Simulation summary

compound	case	method	remark	result
gas-phase reaction Sn(iBu)Cl3 → SnHCl3 + Me2C=CH2	-	PBE0-D3(BJ)	not checked against measurements	activation enthalpy at 298 K (one step) 254.0 kJ/mol; activation entropy at 298 K and 1 bar (one step) -17 J/(mol K)
the aqueous cleavage of the Si-O bond of Si(OSiH3)2(CH3)-OSiH3 (a cluster model of a low-k organosilicate) by water (helped by H3PO4)	3 further explicit waters, etchant at 1 mol/L, associative path	r2SCAN-D4/SMD//B3LYP-D4	this method missed its lab check	Gibbs energy barrier at 25 °C (largest rise from the reactants or any minimum reached first) 104.0 kJ/mol; log10 of the Eyring rate per bond in s⁻¹ (25 °C, 1 mol/L of etchant) -5.4
tetragonal P42/nmc Hf0.5Zr0.5O2 with Tm substituting 18.8% of the cation sites and charge-compensating vacancies on 4.69% of the O sites	fully relaxed, single Hf13Zr13Tm6O61 SQS	DFT (r2SCAN)	not checked against measurements; nearer to cubic than to tetragonal	mean optical permittivity 4.73
a 4-layer stack of MoS2 in AbA BcB CbC AcA stacking	sites lettered from the bottom, anions in capitals	r2SCAN+rVV10	not checked against measurements	mean electrostatic potential at layer 2's atoms minus layer 1's (from the bottom) -47.4 mV; electron transfer upward from layer 1 to layer 2 1.69 ×10¹² cm⁻²; mean electrostatic potential at layer 3's atoms minus layer 2's (from the bottom) 0.0 mV; electron transfer upward from layer 2 to layer 3 0.00 ×10¹² cm⁻²; mean electrostatic potential at layer 4's atoms minus layer 3's (from the bottom) 47.4 mV; electron transfer upward from layer 3 to layer 4 -1.69 ×10¹² cm⁻²
single Li atom on unsupported 1H-phase MoSe2 monolayer with a Mo vacancy and three of the Se atoms bonded to it also missing, cut from the upper face	at the site where it settles coming from above	r2SCAN+rVV10	-	Bader charge of Li 0.88 e; Hirshfeld moment of Li 0.02 μB; net spin moment 1 μB; shortest Li-Se distance 2.44 Å; shortest Li-Mo distance 2.80 Å
a-Al2O3 with an OH site density of 7.2 sites/nm²	reaction O-[C3H9Si]* + Hf(NMe2)4 → O-Hf(NMe2)3* + [C3H9Si]NMe2 (Hf(NMe2)4 = tetrakis(dimethylamido)hafnium) at a full inhibitor layer of (dimethylamino)trimethylsilane (bound by SiMe3(NMe2) + H* → SiC3H9* + C2H7N; 2.7 per nm²), less one molecule per cell,, 1.11 nm² surface unit cell, gas-phase pressure of 10 Pa	transition-state theory on optB88-vdW//r2SCAN+rVV10	not checked against measurements; one patch of a glass that a learned potential made; the slab has a lower form; with estimated vibrations	log10 of the rate constant of the reaction from the adsorbed state in s⁻¹ (250 °C) -4.0
aqueous acid–base equilibrium [CrO2Cl(OH)] ⇌ H⁺ + [CrO3Cl]⁻	-	r2SCAN-D4/SMD//B3LYP-D4 with no outer waters and a literature proton hydration energy	the same calculation in ωB97M-V/SMD missed its lab check; the method's mean absolute error on like measurements is 4.0 log units	pKa at 25 °C -8.4
Σ83 (735)[11-2] symmetric tilt grain boundary in rock-salt TiN	-	RPBE	not checked against measurements	grain boundary energy 2.174 J/m²
a free-standing (001) film of 6 cation layers cut from anatase (I41/amd) TiO2	2×2 cell, with 1 × (O replaced by 2 Cl) on each face per 57 Å² cell	r2SCAN+rVV10	not checked against measurements	mean bond length of Cl bound to 1 cation (at the surface) 2.24 Å; mean Bader charge of Cl bound to 1 cation (at the surface) -0.57 e; mean bond length of Cl bound to 2 cations (at the surface) 2.47 Å; mean Bader charge of Cl bound to 2 cations (at the surface) -0.63 e; mean bond length of O bound to 2 cations (at the surface) 1.88 Å; mean Bader charge of O bound to 2 cations (at the surface) -1.06 e
otherwise clean Si0.5Ge0.5(001)-2×1, strained to the lattice of Si (−2.0%)	reaction Cl* + H* → HCl(g) (recombinative desorption) at the two atoms of one dimer (Si-Cl and Si-H), 2.36 nm² cell	RPBE//r2SCAN+rVV10	not checked against measurements; one random arrangement of the alloy	reaction energy (to the separated products) 2.20 eV
clean Si(001)-2×1 with rebonded SB steps	reaction Si2H6(g) → Si2H5* + H* (dissociative adsorption) at two neighbouring rebonded atoms at a step's foot (bare Si and bare Si), 4.73 nm² cell	HSE06-D3(BJ)//r2SCAN+rVV10	not checked against measurements; a structure isn't fully relaxed; the steps were kept buckled, though a level form with spins is lower in some methods	reaction energy (from the separated reactants to the product) -2.69 eV
4H-SiC	interstitial boron atom, 4H, q = +3, n_def = 1×10²⁰ cm⁻³, without phonon-carrier scattering, isotropic average	HSE06 (partly with r2SCAN force constants) + T-matrix and Boltzmann transport	the same calculation in r2SCAN missed its lab check on dopants that give free carriers; the defect's scattering is probably a little low; from a small supercell, whose images affect the defect strongly	reduction of the lattice thermal conductivity at 300 K 28 %; added thermal resistivity at 300 K 0.83 m K/kW
polar orthorhombic (Pca21) ZrO2 with Ba on 3.12% of the cation sites and compensating vacancies on 1.56% of the O sites	(001) film at -2% biaxial strain, one quasi-random Zr31BaO63 cell, lowest unconstrained path found for polarization reversal in 32 formula units	r2SCAN+rVV10	not checked against measurements; the path passes a structure below both polar states	switching barrier 25.7 meV per formula unit
oxidation of the Ge–H bond in the germanium cluster model GeH(GeH3)2-H by HO2⁻ in water	one-step oxidation, [etchant] = 1 M, 2 extra explicit H2O	ωB97M-V/SMD//B3LYP-D4	this method missed its lab check; probably too high, as this functional overestimates saddles with a long O-O bond	Gibbs energy of the transition state relative to the separated reactants (Ge-O forms, H-O forms, Ge-H breaks and O-O breaks, 25 °C) 140.9 kJ/mol
amorphous HfO2 with 6.7 OH per nm²	reaction O-H* + Hf(MeCp)2Me(OMe) → O-Hf(MeCp)2(OMe)* + CH4 (Hf(MeCp)2Me(OMe) = methoxo(methyl)bis(methylcyclopentadienyl)hafnium) at a full inhibitor layer of (dimethylamino)trimethylsilane (bound by SiMe3(NMe2) + H* → SiC3H9* + C2H7N; 2.5 per nm²), less one molecule per cell,, 1.19 nm² cell	r2SCAN+rVV10	a spectator ligand has slipped on or left its metal; an unconfirmed saddle; one patch of a glass that a learned potential made	reacting H-C distance at the transition state 1.46 Å; reacting Hf-O distance at the transition state 2.19 Å; reacting O-H distance at the transition state 1.17 Å; reacting Hf-C distance at the transition state 2.51 Å
the reaction Ir(acac)3* + O* → Ir(CH3C(O)CC(CH3)O)(acac)2* + OH* on Ir(111)	acac: acetylacetonate	rev-vdW-DF2	this method puts whole depositions too far uphill	reaction energy (each species adsorbed separately) -0.65 eV
hydroxyl-covered wurtzite-type ZnO(0001) bearing 5.6 bridge-bonded OH groups per square nanometer	C atom (in C2H5S; bonded to 2 H, C and S) of the adsorbed product of the step OH* + EtSH → SEt* + H2O, θ = 0.92 nm⁻²	HSE06 ΔSCF on r2SCAN+rVV10 geometries	not checked against measurements; the slab has an unscreened polarization field; the product may have lower forms	core-level C 1s binding-energy shift (relative to C bonded to 2 H, C and S in gaseous EtSH) -2.63 eV
the gas-phase dissociative electron attachment e⁻ + InEt2 → InEt + C2H5⁻	-	r2SCAN-D4//ωB97X-D3(BJ)	not checked against measurements	thermochemical threshold energy at 0 K 1.33 eV
amorphous In-Ga-Zn oxide (In:Ga:Zn = 2:1:3)	O atom (bonded to 1 In, 1 Ga and 1 Zn; 2.83 Å from the defect) at interstitial H (charge +1; as a hydroxyl; nearest metals Ga at 2.4 Å, In at 2.6 Å, In at 2.7 Å, In at 2.8 Å and In at 3.1 Å)	HSE06 on r2SCAN geometries	such values missed their lab check; a learned potential made the glass	quadrupole coupling C_Q of ¹⁷O 3.16 MHz
cleavage of the Si–N bond of the silicon nitride cluster model Si(NH2)3-N(SiH3)2 by H3PO4 in aqueous solution	extra explicit waters: 3, etchant: 1 M, mechanism: associative	r2SCAN-D4/SMD//B3LYP-D4	this method missed its lab check	Gibbs energy of the product complex relative to the separated reactants (25 °C) -110.7 kJ/mol
single copper adatom supported on monolayer PtSe2 in the 1T phase	before reaction with the surface	rev-vdW-DF2	the same calculation in r2SCAN+rVV10 missed its lab check	binding energy against the free atom (positive if bound) 1.82 eV
the reaction SiBr2Cl* → SiBr2* + Cl* on Si-terminated tetragonal WSi2(112)	-	optB88-vdW//rev-vdW-DF2	not checked against measurements	reaction energy (each species adsorbed separately) -0.38 eV
amorphous In2O3	O atom (bonded to 4 In at 2.11 to 2.28 Å), non-defective cell, melt-quench realization 3	DFT (r2SCAN)	such values missed their lab check; a learned potential made the glass	quadrupole coupling C_Q of ¹⁷O 1.89 MHz; field-gradient asymmetry η 0.89
In-Ga-Zn oxide (amorphous, 1:1:2 metal atomic ratio)	H atom (of a hydroxyl; nearest O at 1.002 and 1.56 Å; its O has Zn at 1.89 Å (which has 4 O), Zn at 1.94 Å (4 O), In at 2.29 Å (6 O)) at interstitial H (charge -1; as a hydroxyl; nearest metals Zn at 2.6 Å, Zn at 2.6 Å, Ga at 2.6 Å, Ga at 2.6 Å and In at 2.9 Å)	DFT (r2SCAN)	such values missed their lab check, which had only other elements; a learned potential made the glass; metals trap two of the electrons, and in HSE06 such forms are almost never as stable as charge +1; includes a lasting rearrangement of the glass	quadrupole coupling C_Q of ²H 0.182 MHz; field-gradient asymmetry η 0.05
gaseous SbH2F	-	PBE0-D3(BJ)	-	Sb-H distance (centre to ligand) 1.716 Å; Sb-F distance (centre to ligand) 1.921 Å; intrinsic atomic orbital charge on the central Sb 0.82 e; Bader charge on the central Sb 1.39 e
gas-phase dissociative ionization e⁻ + Ni(CO)(CNMe) → Ni(CNMe) + CO⁺ + 2 e⁻	CNMe: methyl isocyanide	r2SCAN-D4//ωB97X-D3(BJ)	not checked against measurements	thermochemical threshold energy at 0 K 16.29 eV
AlCl(ads) → Al(ads) + Cl(ads) on Al3Ta(110) (Al termination)	-	optB88-vdW//rev-vdW-DF2	this method puts whole depositions too far uphill	reaction energy (each species adsorbed separately) -0.26 eV
silicon replacing one tantalum atom 3.3 Å below the nitrogen-terminated (10-11) face of ε-phase TaN	-	r2SCAN+rVV10 on rescaled rev-vdW-DF2 geometries	the same calculation in rev-vdW-DF2 missed its lab check on pure metals	substitution energy (Si taken from solid Si, Ta returned to solid Ta) 2.83 eV
amorphous SiO2 surface bearing 4.1 OH groups per nm²	reaction O-H* + SiH2(NHtBu)2 → O-SiH2(NHtBu)* + tBuNH2 (first ligand exchange), surface cell area 1.45 nm²	RPBE//r2SCAN+rVV10	r2SCAN+rVV10 missed its lab check on barriers; one patch of a glass that a learned potential made	activation barrier (from the adsorbed state) -0.08 eV; transition-state energy (relative to the separated reactants) 0.19 eV; reverse barrier (from the adsorbed products) 0.49 eV; overall barrier (largest rise from any state to a later one, desorption included) 0.27 eV
antipolar o-Hf0.5Zr0.5O2 (Pbca) containing 3.12% Al and 3.12% Ga on a cation basis plus compensating V_O on 1.56% of the O sublattice	fully relaxed, single Hf15Zr15AlGaO63 SQS	HSE06 on r2SCAN+rVV10 geometries	not checked against measurements	highest filled level relative to the polar Pca21 phase's (aligned at the anions) 0.02 eV; lowest empty level relative to the polar Pca21 phase's (aligned at the anions) 0.17 eV
solution-phase reaction CH3C(O)OOH + SiH(OH)(NH2)(SiH3) → CH3COOH + Si(OH)2(NH2)(SiH3) (solvent: water)	1 mol dm⁻³ in pure water, undissociated forms, no explicit solvent	r2SCAN-D4/SMD//B3LYP-D4	checked against only a few measurements	Gibbs energy of reaction at 25 °C -436.1 kJ/mol
anatase TiO2 with 4 interstitial H and 1 Ti vacancy in 8 formula units	most stable of the configurations tested, unstressed, P1 space group	r2SCAN+rVV10	not checked against measurements	mean bond length of Ti 1.935 Å; shortest bond of Ti 1.780 Å; effective coordination number of Ti 5.6; largest displacement of Ti from its ideal site 0.16 Å; largest displacement of O from its ideal site 0.50 Å; mean bond length of H 0.983 Å